DFT results

Within r2SCAN0, ScAlO₃ perovskite is found to have an electronic contribution to the dielectric constant of 3.70, a min ω_opt(Γ) of 154 cm^-1 and an ω_max(Γ) with LO–TO splitting of 846 cm^-1. Within r2SCAN, Sr5LaAlHf3Ge2O18 in P3 is found to have an electronic contribution to the dielectric constant of 4.07, a min ω_opt(Γ) of 37 cm^-1 and an ω_max(Γ) with LO–TO splitting of 829 cm^-1. Within r2SCAN, triclinic Y₃BiO₆ in No. 2 is found to have an electronic contribution to the dielectric constant of 4.15, a min ω_opt(Γ) of 75 cm^-1 and an ω_max(Γ) with LO–TO splitting of 627 cm^-1. Within HSE06, calcium ferrite-type CaAl2O4 in Pnma is found to have an electronic contribution to the dielectric constant of 3.26, a min ω_opt(Γ) of 146 cm^-1 and an ω_max(Γ) with LO–TO splitting of 819 cm^-1. Within r2SCAN, rhombohedral Sr₂ZrGeO₆ in No. 148 is found to have an electronic contribution to the dielectric constant of 4.10, a min ω_opt(Γ) of 26 cm^-1 and an ω_max(Γ) with LO–TO splitting of 826 cm^-1. Rb3Sc2AlF12 in P-1 was studied in r2SCAN, where its electronic contribution to the dielectric constant equals 2.04, its min ω_opt(Γ) equals 46 cm^-1 and its ω_max(Γ) with LO–TO splitting equals 716 cm^-1. Within HSE06, monoclinic Y₂MgZrO₆ in No. 14 is found to have an electronic contribution to the dielectric constant of 3.86, a min ω_opt(Γ) of 92 cm^-1 and an ω_max(Γ) with LO–TO splitting of 706 cm^-1. tetragonal HfGeO₄ in No. 141 was studied in r2SCAN, where its electronic contribution to the dielectric constant equals 4.00, its min ω_opt(Γ) equals 115 cm^-1 and its ω_max(Γ) with LO–TO splitting equals 921 cm^-1. monoclinic Ca₂HfGeO₆ in No. 14 was studied in HSE06, where its electronic contribution to the dielectric constant equals 3.80, its min ω_opt(Γ) equals 104 cm^-1 and its ω_max(Γ) with LO–TO splitting equals 815 cm^-1. orthorhombic perovskite NdLuO₃ was studied in r2SCAN, where its electronic contribution to the dielectric constant equals 4.29, its min ω_opt(Γ) equals 66 cm^-1 and its ω_max(Γ) with LO–TO splitting equals 632 cm^-1. Within HSE06, celestine (SrSO₄) is found to have an electronic contribution to the dielectric constant of 2.59, a min ω_opt(Γ) of -34 cm^-1 and an ω_max(Γ) with LO–TO splitting of 1290 cm^-1. orthorhombic Hf₂B₂O₇ in No. 62 was studied in HSE06, where its electronic contribution to the dielectric constant equals 3.72, its min ω_opt(Γ) equals 80 cm^-1 and its ω_max(Γ) with LO–TO splitting equals 1206 cm^-1.